{"compound": "BaZn2P2", "space_group": "No. 194", "method": "HSE06", "calculated band gap [eV]": 0.77}
{"compound": "YRuSi", "space_group": "Pnma", "method": "r²SCAN", "shear modulus [GPa]": 55, "Young's modulus [GPa]": 146}
{"compound": "Lu2Mo3O12", "space_group": "R32", "method": "PBE", "density [g/cm³]": 3.80, "energy above competing phases [meV/atom]": 24, "cohesive energy [eV/atom]": 6.35}
{"compound": "YPt2Ga3", "space_group": "No. 191", "method": "r²SCAN", "volume [Å³/atom]": 17.7}
{"compound": "Li2CuAuO4", "space_group": "No. 2", "method": "r²SCAN", "formation energy [eV/atom]": -1.10}
{"compound": "AuI2", "space_group": "No. 14", "method": "r2SCAN+rVV10", "formation energy [eV/atom]": -0.01}
{"compound": "SbSBr", "space_group": "No. 62", "method": "r2SCAN+D4", "net magnetic moment [μB/atom]": 0.00}
{"compound": "B2O3", "space_group": "No. 145", "method": "r²SCAN", "density [g/cm³]": 3.15, "energy above competing phases [meV/atom]": 31, "cohesive energy [eV/atom]": 6.69, "observed": "B2O3 (amorphous): density = 1850 kg/m³; B2O3 (phase not stated): cohesive energy = 754.43 kcal/mol (single crystal, atomization enthalpy at 298.15 K)"}